Calculated properties

Zr4CuGa (space group P4/mcc, No. 124) | DFT (r2SCAN) | mean Bader charge (Zr) 0.72 e | mean Bader charge (Cu) -1.39 e | mean Bader charge (Ga) -1.49 e
Ba7Bi3N2 (space group Cmmm, No. 65) | r²SCAN+rVV10 | net magnetic moment 0.00 μB per atom
LaRh2SbAs (space group P4/nmm, No. 129) | DFT (r2SCAN) | plasma frequency 3.25 eV | rms Fermi velocity 3.98 ×10⁵ m/s | resistivity times mean free path 20.2 ×10⁻¹⁶ Ω m² | lowest plasma frequency 1.58 eV | highest plasma frequency 3.82 eV | resistivity times mean free path along best axis 15.0 ×10⁻¹⁶ Ω m²
Ta4AlSiC2 (space group P-6m2) | DFT (r2SCAN) | mean Bader charge (Ta) 1.25 e | mean Bader charge (Al) -0.12 e | mean Bader charge (Si) -0.93 e | mean Bader charge (C) -1.97 e